DFT results

compound & space group & case & method & lowest optical phonon at the zone centre (negative if imaginary) [cm⁻¹] \\
\hline
C6H14O5 & C2 & at 6 GPa & r2SCAN+D3(BJ) & 74.94 \\
TaIr$_{2}$In & #123 & - & PET-OMat-S (machine-learned potential) & 84.61 \\
SmSeF & #166 & - & SevenNet-0 (machine-learned potential) & 43.95 \\
LaLuMn$_{2}$Al$_{6}$ & #225 & - & MACE-MPA-0 (machine-learned potential) & 35.24 \\
Ni$_{3}$Cu$_{3}$Ga$_{2}$ & #47 & - & GGA-PBEsol & 137.9 \\
K2SSeTeZn2 & Cm & - & MACE-MPA-0 (machine-learned potential) & 42.52 \\
Cr4Mg & I4/m & - & PET-OMat-S (machine-learned potential) & 162.9 \\
LiAuCl$_{2}$ & #166 & - & GGA-PBEsol & 90.19 \\
LaIrSi$_{2}$ & #63 & - & GGA-PBEsol & 82.25 \\
carbon ditelluride & #60 & at p = 1 GPa & r2SCAN+D3(BJ) & 10.91 \\
CuNi$_{2}$IO$_{6}$ & #146 & - & PET-OMat-S (machine-learned potential) & 127.3 \\
MgZnSSe & #160 & - & GGA-PBEsol & 66.58 \\